crystal; functional; remark; ΔEr (each adsorbed species calculated separately) [eV]
*Co(CO)(NO) → *Co(CO) + *NO on the Si-terminated (111) facet of CoSi2; optB88-vdW//rev-vdW-DF2; this method puts whole depositions too far uphill; -0.09
reaction Ti(C2H5)CpCl2* → Ti(C2H4)CpCl2* + H* on Al-terminated γ-TiAl(110); r2SCAN+rVV10//rev-vdW-DF2; "this method puts whole depositions too far uphill; the slab's lower magnetic state isn't used"; 0.13